Task: estimate the DFT-r2SCAN result for ClCsF8H2 (space group P-1).
Answer: number of electrons in occupied 2p states per F atom 5.4 and normalized first moment of the occupied F 2p projected density of states about the VBM -2.71 eV

Q: What does r²SCAN+U give for K2O14Pu3Te2 (space group P-1)?
A: The number of electrons in occupied 5s states per Te atom is 1.3, the normalized first moment of the occupied Te 5s projected density of states about the VBM is -8.23 eV, the number of electrons in occupied 5p states per Te atom is 1.9, the normalized first moment of the occupied Te 5p projected density of states about the VBM is -4.16 eV, the number of electrons in occupied 2p states per O atom is 4.6 and the normalized first moment of the occupied O 2p projected density of states about the VBM is -2.72 eV.

Q: What does DFT-r2SCAN give for InLa2O6Y (space group P21/c)?
A: The number of electrons in occupied 5s states per In atom is 0.5, the normalized first moment of the occupied In 5s projected density of states about the VBM is -4.47 eV, the number of electrons in occupied 5p states per In atom is 0.7, the normalized first moment of the occupied In 5p projected density of states about the VBM is -2.64 eV, the number of electrons in occupied 2p states per O atom is 4.9 and the normalized first moment of the occupied O 2p projected density of states about the VBM is -1.40 eV.

Task: estimate the DFT-r2SCAN result for Ni4Sb4Zr3 (space group I-42m).
Answer: number of electrons in occupied 4d states per Zr atom 3.2, normalized first moment of the occupied Zr 4d projected density of states about the VBM -2.29 eV, number of electrons in occupied 3d states per Ni atom 8.9, normalized first moment of the occupied Ni 3d projected density of states about the VBM -1.88 eV, number of electrons in occupied 5s states per Sb atom 1.6 and normalized first moment of the occupied Sb 5s projected density of states about the VBM -9.69 eV

Task: estimate the r²SCAN+rVV10 result for MnRuSb6 (space group C2/m).
Answer: number of electrons in occupied 3d states per Mn atom 5.6, occupied Mn 3d band centre relative to E_F -3.26 eV, number of electrons in occupied 4d states per Ru atom 7.6, occupied Ru 4d band centre relative to E_F -2.28 eV, number of electrons in occupied 5s states per Sb atom 1.7 and occupied Sb 5s band centre relative to E_F -9.42 eV

Q: What does r²SCAN+rVV10 give for AgBr6InZr (space group P-31c)?
A: The number of electrons in occupied 4p states per Br atom is 5.4 and the normalized first moment of the occupied Br 4p projected density of states about the VBM is -2.92 eV.

Q: What does DFT-r2SCAN give for La2Pd4AlGe3 (space group P-4m2)?
A: The number of electrons in occupied 5d states per La atom is 2.1, the occupied La 5d band centre relative to E_F is -2.39 eV, the number of electrons in occupied 4f states per La atom is 0.2, the occupied La 4f band centre relative to E_F is -1.98 eV, the number of electrons in occupied 4d states per Pd atom is 9.2 and the occupied Pd 4d band centre relative to E_F is -3.62 eV.

Q: What does DFT-r2SCAN give for GaPtV (space group Cmmm)?
A: The number of electrons in occupied 4p states per Ga atom is 2.4 and the occupied Ga 4p band centre relative to E_F is -4.16 eV.

Q: What does DFT-r2SCAN give for Ba3IrLu2O9 (space group P-3m1)?
A: The number of electrons in occupied 5p states per Ba atom is 5.9, the normalized first moment of the occupied Ba 5p projected density of states about the VBM is -11.13 eV, the number of electrons in occupied 5d states per Lu atom is 1.4, the normalized first moment of the occupied Lu 5d projected density of states about the VBM is -2.60 eV, the number of electrons in occupied 4f states per Lu atom is 14 and the normalized first moment of the occupied Lu 4f projected density of states about the VBM is -1.54 eV.

Q: What does DFT-r2SCAN give for Ti2TaGaC2 (space group P63/mmc)?
A: The number of electrons in occupied 3d states per Ti atom is 2.8, the occupied Ti 3d band centre relative to E_F is -2.73 eV, the number of electrons in occupied 5d states per Ta atom is 3.8, the number of electrons in occupied 4s states per Ga atom is 1.2, the occupied Ga 4s band centre relative to E_F is -6.05 eV and the number of electrons in occupied 4p states per Ga atom is 2.3.

Task: estimate the r²SCAN+rVV10 result for Pt3Rb2Se6U (space group Fmmm).
Answer: number of electrons in occupied 4p states per Rb atom 6.0, normalized first moment of the occupied Rb 4p projected density of states about the VBM -11.47 eV, number of electrons in occupied 5d states per Pt atom 8.7, normalized first moment of the occupied Pt 5d projected density of states about the VBM -3.07 eV, number of electrons in occupied 6d states per U atom 2.5 and number of electrons in occupied 5f states per U atom 2.9

Q: What does DFT-r2SCAN give for Ca2Ni4RhAs3 (space group P-4m2)?
A: The number of electrons in occupied 4p states per As atom is 4.1 and the occupied As 4p band centre relative to E_F is -4.27 eV.